Computed values

Crystal	Space group	System	Method	Result
tetragonal AuTa	P4/mmm	-	PET-OMAD-S (machine-learned potential)	elastic constant C44 121.8 GPa; Poisson's ratio (Hill average) 0.329; longitudinal speed of sound in a polycrystal 4.064 km/s; transverse speed of sound in a polycrystal 2.053 km/s; elastic Debye temperature 267.2 K
NbWMoNi	F-43m	-	DFT-PBEsol	elastic constant C44 98.91 GPa; Drude plasma energy (mean over directions) 4.946 eV; resistivity times mean free path, ρλ (mean over directions) 7.414 10⁻¹⁶ Ω m²; Poisson's ratio (Hill average) 0.405
IrO2	P42/mnm	at 3 GPa	PET-OMAD-S (machine-learned potential)	elastic constant C44 114.0 GPa; Poisson's ratio (Hill average) 0.352
tetragonal Hg3STe2	I-4m2	-	Stillinger-Weber (force field)	elastic constant C44 20.20 GPa; Poisson's ratio (Hill average) 0.351; longitudinal speed of sound in a polycrystal 2.958 km/s; transverse speed of sound in a polycrystal 1.418 km/s; elastic Debye temperature 151.8 K